* monoclinic AgMgO6Se2 [No. 12], neutral O self-interstitial (O_i), 30 atoms per supercell, pure elements as reference: LDA formation energy -0.33 eV
* Y2Se3 [C2/c], (010) surface, 12.0 Å film: r2SCAN ionization potential 5.78 eV
* L12 titanium trialuminide, (111) surface plane, 4.6 Å slab: r2SCAN surface energy 1.38 J/m²
* tetragonal barium tungstate, neutral F interstitial defect (F_i), calculated in a cell of 24 atoms: HISS (remark: doubtful) calculated widest gap near the Fermi level 3.670 eV
* tetragonal In2TaTi3 [No. 123]: PET-OMat-S (machine-learned potential) shear modulus (Hill average) 44.61 GPa, Young's modulus (Hill average) 117.0 GPa, elastic constant C11 133.7 GPa, elastic constant C12 97.89 GPa, elastic constant C13 89.29 GPa, elastic constant C33 115.6 GPa
* Ga2VZr6, film with its surfaces parallel to the (10-10) planes, thickness ≈ 13 Å, indices referred to the ordered cell, Al substituted for the outermost Ga: LDA density of states within about 0.2 eV of the Fermi level 1.136 states/eV per atom, largest spin moment on one atom 0.000 μB
* Mg4CdTe5 [R3m]: PBEsol elastic constant C13 25.98 GPa, elastic constant C33 59.39 GPa, elastic constant C44 10.46 GPa, Poisson's ratio (Hill average) 0.354, longitudinal speed of sound in a polycrystal 3.574 km/s, transverse speed of sound in a polycrystal 1.698 km/s
* rhombohedral HfN4Sc4 [No. 166], (10-11) surface plane, 11.0 Å slab: HSE06 calculated band gap 0.00 eV
* Ce2Pd4PtGa3 [P-4m2]: PBEsol lattice constant a 3.960 Å, lattice constant c 11.63 Å, density 10.11 g/cm³, mean distance to the nearest neighbour 2.608 Å, mean distance from Pt to its 8 nearest neighbours 2.756 Å
* VTe5 [Cmcm], sheet, 2 layers: r2SCAN+D3(BJ) density of states within about 0.2 eV of the Fermi level 0.159 states/eV per atom, largest spin moment on one atom 1.611 μB
* trigonal I2La2Pb [No. 164], 2D sheet, number of layers: 3: optB86b-vdW ionization potential 4.44 eV
* orthorhombic Pb2SSe2Sn [No. 44]: r2SCAN (remark: doubtful: the gap is so narrow that the bands may be inverted) mean electron effective mass 0.11 electron masses